First-principles data

| Compound | Symmetry | Case | Method | Result |
|---|---|---|---|---|
| ScInS3 | Cmc21 | - | G₀W₀@r2SCAN (with r2SCAN's spin-orbit coupling added) | calculated least direct gap by G0W0 with spin-orbit coupling 3.41 eV; calculated excess of the least direct gap over the band gap by G0W0 with spin-orbit coupling 0.10 eV |
| α-zinc molybdate | - | interstitial gallium atom | the study of a defect (r2SCAN, against HSE06's band edges) | defect's formation energy in mid-gap, under the growth that favours it 1.92 eV; interstitial's formation energy in mid-gap, from its element -0.26 eV |
| orthorhombic Ge3 Hf3 Zr2 | Cmcm | - | r2SCAN | density 10.06 g/cm³; energy above competing phases 13 meV/atom; cohesive energy 6.06 eV/atom; states at Fermi level 0.43 per eV per atom |
| Cs2ZnTe2 | Ibam | (010) surface | HSE06, as a correction to r2SCAN+rVV10 | ionisation energy by HSE06 3.80 eV; electron affinity by HSE06 0.76 eV |